First-principles data

gas-phase dissociative ionization e⁻ + SnCl3(NEt2) → SnCl3⁺ + NEt2 + 2 e⁻ | PBE0-D3(BJ)//ωB97X-D3(BJ) (remark: not checked against measurements) | E_th (thermochemical, 0 K) 11.06 eV
reaction IrOCl2(g) + e⁻ → IrCl2⁺(g) + O(g) + 2e⁻ | CCSD(T)//ωB97X-D3(BJ) (remark: not checked against measurements; some of this molecule's thresholds have a large triples correction) | E_th (thermochemical, 0 K) 14.28 eV
neutral H-loss channel leading to rearranged Al(OH2)⁻ in gas-phase DEA to AlH(OH2) | r²SCAN-D4//ωB97X-D3(BJ) (remark: not checked against measurements; a structure keeps a stray imaginary mode) | E_th (thermochemical, 0 K) 0.14 eV
gas-phase dissociative ionization e⁻ + Ni(CO)3(PMe3) → Ni(CO)2(PMe3)⁺ + CO + 2 e⁻ | ωB97M-V//ωB97X-D3(BJ) (remark: not checked against measurements; far from the other functionals; the double hybrid and the other functionals disagree) | E_th (thermochemical, 0 K) 7.52 eV
the gas-phase dissociative electron attachment e⁻ + Rh(PF3)2 → Rh(PF3)⁻ + PF3 | PBE0-D3(BJ)//ωB97X-D3(BJ) (remark: not checked against measurements) | E_th (thermochemical, 0 K) 0.30 eV
dissociative electron ionisation of an isolated Ir(O2CH)3 molecule into Ir(O2CH)2⁺, neutral O2CH and 2 outgoing electrons | PBE0-D3(BJ)//ωB97X-D3(BJ) (remark: not checked against measurements) | E_th (thermochemical, 0 K) 11.82 eV
reaction SO2F(g) + e⁻ → SOF⁺(g) + O⁻(g) + e⁻ | r²SCAN-D4//ωB97X-D3(BJ) (remark: not checked against measurements) | E_th (thermochemical, 0 K) 12.35 eV
the gas-phase dissociative electron attachment e⁻ + AlH2(NEtMe2) → AlH(NEtMe2) + H⁻ | B2GP-PLYP-D3(BJ)//ωB97X-D3(BJ) (remark: not checked against measurements) | E_th (thermochemical, 0 K) 1.97 eV
electron-attachment-induced cleavage of vapor-phase NbO2Br into neutral NbO2 and the atomic bromine anion | B2GP-PLYP-D3(BJ)//ωB97X-D3(BJ) (remark: not checked against measurements) | E_th (thermochemical, 0 K) 0.87 eV
reaction CBr2(g) + e⁻ → CBr⁺(g) + Br(g) + 2e⁻ | B2GP-PLYP-D3(BJ)//ωB97X-D3(BJ) (remark: this method's mean absolute error is over its lab check's limit) | E_th (thermochemical, 0 K) 11.34 eV
gas-phase dissociative ionization e⁻ + Si(SiMe3)F3 → Si(SiMe3)F2⁺ + F + 2 e⁻ | PBE0-D3(BJ)//ωB97X-D3(BJ) (remark: not checked against measurements) | E_th (thermochemical, 0 K) 13.39 eV
electron-attachment-induced cleavage of vapor-phase InBr2 into neutral InBr and the atomic bromine anion | ωB97M-V//ωB97X-D3(BJ) (remark: not checked against measurements) | E_th (thermochemical, 0 K) -1.85 eV